Calculated properties

CaAs2O6 (P-31m) (temperature: 1600) was studied in PET-MAD, by classical dynamics at 300 K, where its linear thermal expansion at 300 K in dynamics under a universal potential equals 8.9 10⁻⁶/K.
Within PET-MAD, by classical dynamics at 300 K, B4ScTi (P6/mmm, no. 191) (temperature: 1600) is found to have a linear thermal expansion at 300 K in dynamics under a universal potential of 11.9 10⁻⁶/K.